{"formula": "dried a-SiO2 slab with a free OH coverage of 1.4 nm⁻² and strained Si exposed at the surface", "case": "S atom (bonded to H and C, and to Si of the surface) of intact adsorbed HexSH, coverage = 0.69/nm2", "xc": "r2SCAN+rVV10", "remark": "one small patch, and a learned potential made the glass; the surface is metastable, as it has a lower form", "length of the S–H bond [Å]": 1.34, "length of the S–C bond [Å]": 1.83, "adsorbate–surface S–Si bond length [Å]": 2.34, "height along the surface normal, measured from the adsorbate-free slab's topmost heavy atom [Å]": 0.6}
{"formula": "Ru(0001) with a quarter monolayer of atomic oxygen adsorbed at hcp hollows in a (2×2) arrangement", "case": "S atom (bonded to 2 H, and to Ru of the surface) of intact adsorbed H2S, coverage = 0.99/nm2", "xc": "r2SCAN+rVV10", "length of the S–H bond [Å]": 1.36, "adsorbate–surface S–Ru bond length [Å]": 2.39, "height along the surface normal, measured from the adsorbate-free slab's topmost heavy atom [Å]": 1.2}